DFT results

Calculations on the bromine interstitial (Br_{i}) in molybdenum mononitride (space group #62) (Br on the N site with the host atom pushed off it, p(Br2) = 1 bar, assuming no compound formation) with r2SCAN+rVV10 on rescaled r2SCAN geometries (remark: not checked against measurements; the defect's cell may have distorted, which slightly raises its energy; the small cell strains the interstitial, raising its energy) yield a log10 of the solubility in Br atoms per host atom (100 °C) of -112.2, a log10 of the solubility in Br atoms per host atom (400 °C) of -64.5 and a log10 of the solubility in Br atoms per host atom (800 °C) of -42.3.
Calculations on the bromine interstitial (Br_{i}) in tungsten monocarbide (space group #187) (Br on the C site with the host atom pushed off it, p(Br2) = 1 bar, assuming no compound formation) with PBEsol on rescaled r2SCAN geometries (remark: not checked against measurements; the small cell strains the interstitial, raising its energy) yield a log10 of the solubility in Br atoms per host atom (100 °C) of -144.5, a log10 of the solubility in Br atoms per host atom (400 °C) of -82.3 and a log10 of the solubility in Br atoms per host atom (800 °C) of -53.4.